First-principles data

Q: What does r²SCAN+rVV10 give for a surface Mo atom (bonded to 2 O and 10 Mo, and to Cl of the adsorbate; 1.1 Å below the adsorbate-free surface's top heavy atom) beside intact adsorbed AlMe2Cl on Mo(110), with half a layer of O in threefold hollows (2×1) (coverage 0.89 per nm²) (remark: at best metastable, as a reacted form is lower)?
A: The shortest bond length Mo-O is 2.04 Å, the longest bond length Mo-O is 2.18 Å, the shortest bond length Mo-Mo is 2.61 Å, the longest bond length Mo-Mo is 3.18 Å and the bond length Mo-Cl (to the adsorbate) is 2.64 Å.